We ran GGA-PBEsol on Al6InP7 [No. 160] ([11-20] axis strained by +2%, remaining dimensions unchanged) and found that its hole mass (harmonic mean over directions) is 0.389 m_e, its energy relative to the unstrained cell is 3.794 meV/atom and its uniaxial stress, positive in tension is 2.871 GPa. We ran MACE-MPA-0 (machine-learned potential) on HfGa2BaO6 [No. 123] (remark: without LO-TO splitting) and found that its highest zone-center phonon frequency is 774 cm⁻¹. When W3NbAl2N2 [P3m1] is calculated with AM05, the density of states within about 0.2 eV of the Fermi level is 0.677 states/eV per atom. We ran r2SCAN meta-GGA on Ag2CdSiS2Se2 [C2] and found that its volume is 23.8 Å³ per atom. We ran r2SCAN meta-GGA on La2NiVO6 [R-3] (at 3 GPa) and found that its net magnetic moment is 0.10 μB per atom. When Pb3BaO4 [No. 65] is calculated with GGA-PBEsol (remark: doubtful: the gap is so narrow that the bands may be inverted), the mean electron effective mass is 0.10 electron masses. We ran DFT-LDA on CrVB2 [No. 8] (remark: doubtful: it includes the strain energy of another functional's geometry) and found that its formation energy is -0.75 eV per atom. We ran GGA-PBEsol on Pt3Rh2Fe [No. 8] (in the FeCo2Pt3 lattice) and found that its theoretical band gap is 0.00 eV.